compound	case	theory	remark	energy relative to the polar o-phase (Pca2_1) film [meV per formula unit]
Ga:ZrO2 in the antipolar Pbca phase, 6.25 cation% Ga, with compensating V_O on 1.56% of O sites	clamped to the polar phase's (001) plane at -3% biaxial strain, in its own lowest orientation, one quasi-random Zr30Ga2O63 cell	HSE06 on r2SCAN+rVV10 geometries	not checked against measurements	-53.2
HfO2 (polar orthorhombic, No. 29) doped with La and Nb on 6.25% and 6.25% of the cation sites respectively	clamped to the polar phase's (001) plane at -2% biaxial strain, in its own lowest orientation, one quasi-random Hf28La2Nb2O64 cell	GGA-PBEsol	not checked against measurements	-21.7
ZrO2 with the monoclinic P21/c structure, Ba acceptors on 6.25% of the cation sublattice, O-site vacancies (3.12%) providing charge compensation	clamped to the polar phase's (111) plane at -2% biaxial strain, in its own lowest orientation, one quasi-random Zr30Ba2O62 cell	GGA-PBEsol	not checked against measurements	27.7
polar orthorhombic ZrO2 (space group 29) with cation-site Y at 12.5% and compensating O vacancies on 3.12% of the O sublattice	clamped to the polar phase's (111) plane at 0% biaxial strain, in its own lowest orientation, one quasi-random Zr28Y4O62 cell	r2SCAN+rVV10	not checked against measurements; a more distorted form of the stress-free polar phase is lower	0.0
monoclinic (P21/c) HfO2 with La on 6.25% of the cation sites and Ta on 6.25% of the cation sites	clamped to the polar phase's (001) plane at +2% biaxial strain, in its own lowest orientation, one quasi-random Hf28La2Ta2O64 cell	r²SCAN	not checked against measurements	-72.9
HfO2 with the monoclinic P21/c structure, La acceptors on 6.25% of the cation sublattice, O-site vacancies (1.56%) providing charge compensation	clamped to the polar phase's (111) plane at +1% biaxial strain, in its own lowest orientation, one quasi-random Hf30La2O63 cell	GGA-PBEsol	not checked against measurements	26.1
tetragonal (P42/nmc) HfO2 with Al on 12.5% of the cation sites and compensating vacancies on 3.12% of the O sites	clamped to the polar phase's (001) plane at +2% biaxial strain, in its own lowest orientation, one quasi-random Hf28Al4O62 cell	DFT-LDA	the same calculation in r2SCAN+rVV10 missed its lab check; a more distorted form of the stress-free polar phase is lower; the tetragonal cell is distorted, and is tetragonal only on average	-56.5